DFT results

orthorhombic molybdenum digermanide, hole carriers; r2SCAN + spin-orbit coupling (remark: The undoped crystal's own electrons and holes change the coefficient by 10 μV/K or more up to 10²¹ per cm³ at 300 K, up to 10²¹ at 600 K and up to 10²¹ at 900 K, and the second set's often at heavier doping and lower temperature too. Those values, of which some even have their sign reversed, hang on the overlap, and on giving electrons and holes the same relaxation time); thermoelectric power (TEP) at 900 K with doping of 1e+20 per cubic centimetre -1 μV/K
hexagonal strontium hexagallate (P63/mmc), hole carriers; HSE; thermoelectric power (TEP) at 300 K with doping of 1e+18 per cubic centimetre 638 μV/K; thermoelectric power (TEP) at 300 K with doping of 1e+19 per cubic centimetre 440 μV/K; thermoelectric power (TEP) at 300 K with doping of 1e+20 per cubic centimetre 252 μV/K; thermoelectric power (TEP) at 300 K with doping of 1e+21 per cubic centimetre 125 μV/K
orthorhombic Au2GaAl6 (Immm); r²SCAN; V_zz(Au) -1.68 ×10²¹ V/m²; EFG asymmetry (Au) 0.54; Au quadrupolar coupling constant C_Q (absolute value) 22.2 MHz; highest nuclear quadrupole resonance frequency of gold 11.6 MHz
monoclinic CuMnO2 (C2/m); r2SCAN + spin-orbit coupling; orbital contribution to the Mn magnetic moment with spins oriented along [1 −0.13 0.52] -0.018 Bohr magnetons; orbital contribution to the Mn magnetic moment with spins oriented along [−0.27 1 0.86] -0.001 Bohr magnetons
amorphous AlN, Ir on Al's site; HSE (remark: this method missed its lab check in oxides; a learned potential made the glass); site-to-site standard deviation of the vertical transition level (-2 → -1) relative to the valence band maximum 0.52 eV
hexagonal Mg4Ru2GeSi (P-6m2); r²SCAN; visible light transmittance of a 10 nm film 37 %
triclinic TlCaFe2Br8 (P1); r2SCAN+U+rVV10; density-of-states mass of conduction electrons 16 mₑ; effective density of states in the conduction band at 300 K 1.6e+21 per cm³; energy difference from the first conduction band to the next with the same spin 0.02 eV; m*_DOS,h 17 mₑ; effective DOS N_v (T = 300 K) 1.8e+21 per cm³; splitting between the top valence band and the next same-spin band 0.64 eV
tetragonal LiTa3Ir4Sb4 (I-42m); r²SCAN; Ir quadrupolar coupling constant C_Q (absolute value) 68.1 MHz; highest nuclear quadrupole resonance frequency of iridium 37.8 MHz
cubic TiCoRuAl (F-43m); HSE06 + spin-orbit coupling; 600 K conductivity-to-relaxation-time ratio (undoped) 0.0087 ×10¹⁸ per Ω m s; 900 K conductivity-to-relaxation-time ratio (undoped) 0.20 ×10¹⁸ per Ω m s
orthorhombic PuRhPdAu (Pmmm), Mössbauer signal from 197Au nuclei; r²SCAN; quadrupole splitting (QS) at the Au site -1.63 mm/s; V_zz(Au) -15.4 ×10²¹ V/m²; EFG asymmetry (Au) 0.00
orthorhombic MnRu4Al3 (Pmmm); r2SCAN + spin-orbit coupling; orbital magnetic moment of manganese with spins along c 0.022 Bohr magnetons; Mn orbital moment for magnetization along the b axis 0.023 Bohr magnetons
MnAuZn2 (I4/mmm), 197Au Mössbauer spectrum; r²SCAN; quadrupole splitting (QS) at the Au site 0.91 mm/s; V_zz(Au) 8.55 ×10²¹ V/m²; EFG asymmetry (Au) 0.00